amorphous oxide of In and Zn in the atomic ratio 1:1, O atom (bonded to 2 In and 2 Zn; 3.60 Å from the defect) at interstitial H (charge +1; as a hydroxyl; nearest metals Zn at 2.2 Å, Zn at 2.3 Å, In at 2.4 Å, Zn at 2.8 Å and In at 2.9 Å) | DFT-r2SCAN (remark: not checked against measurements; a learned potential made the glass; without the cell's charged background, about 0.2 eV higher per unit of positive charge; with the core hole its sign may differ) | initial-state O 1s core-level binding energy shift relative to the O average in the defect-free film: 0.08 eV | initial-state O 1s core-level binding energy shift relative to the same atom in the defect-free structure: 0.12 eV
gaseous SnMe2(GeH3), name: (germyl)dimethyltin | ωB97M-V//ωB97X-D3(BJ) (remark: not checked against measurements) | adiabatic ionisation energy: 6.41 eV
MFM capacitor at V = 0 (film: Pca21 Hf0.5Zr0.5O2 (001), both electrodes: Rh (111)), 8 cation planes thick, ordered alloy, fcc Rh strained to fit the film, abrupt single-domain model, polarization counted from cubic fluorite, planes counted from the interface that the polarization points away from | r2SCAN+rVV10 (remark: not checked against measurements; the electrode is strained by up to 5.4%) | DOS at the Fermi level in cation layer 1: 0.044 per eV per cation | DOS at the Fermi level in cation layer 2: 0.0027 per eV per cation | DOS at the Fermi level in cation layer 3: 0.00020 per eV per cation | DOS at the Fermi level in cation layer 4: 1.4e-05 per eV per cation | DOS at the Fermi level in cation layer 5: 3.4e-05 per eV per cation | DOS at the Fermi level in cation layer 6: 0.00045 per eV per cation
ordinary oxygen site in the vicinity of the interface of amorphous Al2O3 on amorphous InGaZn4O7, 3.8 Å into the amorphous InGaZn4O7 from interface 2, total charge +1, reaction: among the atoms of O-H, a step that breaks Zn-O, Zn-O and O-H and forms Zn-O and O-H | DFT-HSE06 (remark: one path at one site in one model; not checked against measurements) | E_FS − E_IS: 0.42 eV
michenerite (BiPdTe) | DFT-r2SCAN (remark: without dispersion, so weakly bound layers or chains may lie too far apart) | lattice parameter a: 6.726 Å [observed: a = 6.646 Å (michenerite)]
thermal atomic layer deposition of Ru on Ru(10-15) using RuCp2 and H2O, doses: 10 Pa for 2 s then 100 Pa for 10 s, with 5 s purges | a mean-field microkinetic model on optB88-vdW//rev-vdW-DF2 (worse than guessing on published processes) (remark: this model missed its lab check; every site acts as a step edge in the model; the precursor already loosens a ligand as it lands; the model has no sink for the precursor's carbon, so any that stays limits growth) | T_min of the ALD window (scan range 50–400 °C): 200 °C
magnesium- and tantalum-doped TiO2 anatase (2 Mg and 4 Ta in place of titanium in 12 formula units), lowest arrangement found, stress-free, space group P-1, the ideal anatase cell's axes a ≤ b | PBEsol on r2SCAN+rVV10 geometries (remark: this method missed its lab check) | a-axis high-frequency permittivity ε_∞: 5.63 | b-axis optical permittivity: 5.60 | optical permittivity ε_∞ along c: 5.18
ionizing collision of an electron with a free IrO2I2 molecule producing IrOI2 + O⁺ + 2e | r2SCAN-D4//ωB97X-D3(BJ) (remark: not checked against measurements) | thermochemical threshold at 0 K: 17.56 eV